First-principles data

Within hybrid DFT (HSE06), the point defect Ru(Al) in Al8SbAs7 [No. 216] (ordered alloy, 16e site, first shell of 3 As and 1 Sb atoms, mean neighbour distance 2.49 Å) is found to have a highest thermodynamically stable charge state of 1 e and a lower limit of the stable charge states of -1 e. the reaction NiCp(NO)* → Ni(cyclo[CCHCHCHCH])(NO)* + H* on Ni-terminated δ-Ni2Si(100) (axes b < a < c) precovered with 3.8 Cl per nm² (periodic surface cell of 1.05 square nanometres) was studied in rev-vdW-DF2 (remark: this method missed its lab check on clean surfaces' barriers; the layer rearranges into a higher form than its reference, and a lower one may exist; an adsorbate's ring lies on the surface, and has nearly left its metal; no saddle was found on the path), where its activation energy along the proposed path, from the adsorbed reactant equals 1.51 eV. Within PBEsol on rescaled r2SCAN geometries (VASP), Sb on B's site at the coherent twin boundary on (111) in BP [No. 216] (rotational twin, q = 0, referenced to the corresponding bulk site) (remark: not checked against measurements; a lower structure may be missing) is found to have a relative defect energy ΔE at a hexagonal (h) site 1.0 Å from the fault mid-plane towards the anion-polar face of 0.112 eV and an E_site at d = 1.6 Å from the fault center (cation-face side, cubic layer) of -0.094 eV. Within rev-vdW-DF2, the reaction SiH2I2* → SiH2I* + I* on Si-terminated tetragonal MoSi2(112) precovered with 14.5 F per nm² (1.24 nm² cell) (remark: not checked against measurements; the surface itself rearranges; an adsorbed state may be short-lived; the layer rearranges into a higher form than its reference, and a lower one may exist; the layer has a lower arrangement that the search missed; may include a further rebuilding of the surface) is found to have an energy change of the surface reaction, each species adsorbed on its own of 0.25 eV. Within G0W0@ωB97X-D3(BJ)//ωB97X-D3(BJ), gaseous GeOI2 (name: diiodooxogermanium) is found to have a binding energy of the occupied level numbered 1 from the HOMO, degenerate sets counted once of 10.2 eV, a binding energy of the occupied level numbered 2 from the HOMO, degenerate sets counted once of 10.5 eV, a binding energy of the occupied level numbered 3 from the HOMO, degenerate sets counted once of 10.5 eV, a binding energy of the occupied level numbered 4 from the HOMO, degenerate sets counted once of 10.8 eV, a binding energy of the occupied level numbered 5 from the HOMO, degenerate sets counted once of 11.0 eV and a binding energy of the occupied level numbered 6 from the HOMO, degenerate sets counted once of 11.9 eV. Within HISS, the point defect La(Ca) in alpha-CaF2 (net magnetization 1 μB (q = 0), 0 μB (q = -1), metastable geometry for q = -1) is found to have an offset ΔQ of the potential energy curve minima for charge states 0 and -1 of 2.30 amu^½ Å and a ΔR_max between charge states 0 and -1 of 0.12 Å. H(i)–W(Hf) in ZrHfO4 [No. 7] (polar orthorhombic phase, Hf and Zr in alternate (001) planes, charge -1, spin 1, about C1 symmetry, nucleus: O with 1 W at 2.14 Å, 2 Zr at 2.14 to 2.23 Å and 1 Hf at 2.28 Å, 2.14 Å from the atom with the most spin) was studied in DD-PBE0 on HSE06 geometries, where its isotropic hyperfine parameter a for ¹⁷O equals -5.77 MHz, its ¹⁷O anisotropic HFCC A_aniso (A∥ = A_iso + 2A_aniso) equals 2.99 MHz, its oxygen-17 quadrupole coupling constant (QCC) equals -1.59 MHz and its site spin magnetisation (Voronoi-cell integration) equals 0.085 electrons. the reaction Rh(C2H4)2(acac)* → Rh(C2H4)2* + acac* on Rh(211) precovered with 7.9 O per nm² (1.78 nm² cell, acac: acetylacetonate) was studied in rev-vdW-DF2 (remark: this method missed its lab check on clean surfaces' barriers; the barrier may be too high, as the path starts above the reactants' lowest state; the saddle has no imaginary mode on a rigid slab; the layer rearranges into a higher form than its reference, and a lower one may exist; any barrier to entering the layer is left out; DFT didn't follow the whole path), where its TS energy vs. gas-phase reactant equals -0.16 eV. Within r2SCAN+rVV10//rev-vdW-DF2, the reaction Ni(CH2CHCH)* → Ni* + CH2CHCH* on Ni/Si-terminated NiSi(010) (axes b < a < c) (remark: this method puts whole depositions too far uphill) is found to have an energy change of the surface reaction, each species adsorbed on its own of -0.20 eV. the reaction HN(CH3)2* → N(CH3)2* + H* on Al/Cu-terminated η2-CuAl(001) (axes b < c < a) was studied in r2SCAN+rVV10//rev-vdW-DF2 (remark: the same calculation in rev-vdW-DF2 missed its lab check), where its activation energy from the adsorbed reactant equals 1.22 eV and its TS energy vs. gas-phase reactant equals -0.30 eV. the gas-phase protolysis SiBr(NH2)3 + NH3 → Si(NH2)4 + HBr was studied in ωB97X-D3(BJ), where its length of the new silicon–nitrogen bond in the first reaction product equals 1.72 Å, its Mayer bond order (MBO) of the newly formed Si–N bond in the first product equals 1.18, its Hirshfeld charge q(Si) in the first product equals 0.46 e, its length of the newly formed H–Br bond in the second product equals 1.42 Å and its Mayer bond index for the H-Br bond formed in the second product equals 0.99. Within DD-PBE0 on HSE06 geometries, the point defect Pd(Al) in AlN (charge -2, spin 1/2, about Cs symmetry, nucleus: Al with 4 N at 1.82 to 1.91 Å, 3.11 Å from the atom with the most spin, mean of 2 alike) (remark: the isotropic part lacks core polarization) is found to have an a_iso(²⁷Al) of 2.24 MHz and a ²⁷Al dipolar hyperfine coupling b (A∥ = a_iso + 2b) of -0.59 MHz.